First-principles data

The undissociated screw dislocation in SiC in F-43m, #216 (Burgers vector 1/2⟨110⟩, line along ⟨110⟩, core structure: glide set, reconstructed with a double period, dipole array with cores 15 Å apart) was studied in DFT-r2SCAN (remark: not checked against measurements), where its minimum silicon-carbon bond length at the dislocation core equals 1.82 Å, its largest Si–C bond distance in the core region equals 2.04 Å, its d_C-C (core) equals 1.68 Å and its d_Si-Si (core) equals 2.52 Å.